| Crystal | Space group | System | Functional | Remark | Net moment [μB per atom] |
|---|---|---|---|---|---|
| cubic CoIrTiSi | F-43m | (110) surface, d_slab = 8.3 Å | PBEsol | not the ground state | 0.1 |
| PuRuB4 | Cmmm | - | HSE06 | not the ground state | 0.8 |
| orthorhombic CrOCl | Pmmn | - | rev-vdW-DF2 | - | 1.0 |
| MnFe5Ni6 | C2/m | (100) surface, 18.2 Å film | PBEsol | - | 1.6 |
| tetragonal TaGdNaKO5 | P4/nmm | - | PBEsol | - | 0.8 |
| rhombohedral CuAgF6 | R-3 | - | r2SCAN+rVV10 | - | 0.0 |
| Cr2Rh5 | C2/c | (001) surface, 10.1 Å film | r2SCAN | doubtful | 0.5 |
| cubic CoFe7 | Fm-3m | - | HSE06 | - | 2.7 |
| tetragonal NbCeO4 | I41/a | - | PBEsol | - | 0.2 |
| cubic Mn2TaGe | Fm-3m | - | PBEsol | - | 0.2 |
| orthorhombic MoCuO4 | Cmcm | (110) surface, d_slab = 9.6 Å | MGGAC | - | 0.2 |
| tetragonal FeMnYSi2 | I-4m2 | (100) surface, d_slab = 3.8 Å | r2SCAN+SOC | - | 1.1 |
| VSn2S4Se2 | C2/m | sheet, 1 layer | r2SCAN+D3(BJ) | - | 0.1 |
| trigonal CoRu2 | P-3m1 | (0001) surface, d_slab = 6.3 Å | optB88-vdW | - | 0.2 |
| Co2Pt | Pnma | - | PBEsol+SOC | - | 1.3 |
| orthorhombic Ti2FeO5 | Cmcm | (001) surface, d_slab = 5.0 Å | HLE16 | - | 0.5 |
| orthorhombic Pt3Co | Pmmm | (110) surface, d_slab = 8.8 Å | r2SCAN | - | 0.8 |
| monoclinic Ni2Pt3Co | C2/m | (100) surface, d_slab = 12.9 Å | HSE06 | - | 0.9 |
| O3-CoNaO2 | R-3m | (11-20) surface, d_slab = 5.8 Å | PBEsol | - | 0.2 |
| tetragonal Cu4MnS5 | I-4 | (100) surface, d_slab = 4.0 Å | vdW-DF2 | - | 0.2 |
| orthorhombic MoTiV2O8 | Cmm2 | (010) surface, d_slab = 9.9 Å | r2SCAN+rVV10 | - | 0.3 |
| rhombohedral PdPt2Co | R-3m | (11-20) surface, d_slab = 8.1 Å | PBEsol | - | 0.8 |
| MnAl2Ga | P42/mnm | - | PBEsol+SOC | - | 0.2 |
| monoclinic NiFeSe4 | C2/m | 2D form, 1-layer | rVV10 | - | 0.3 |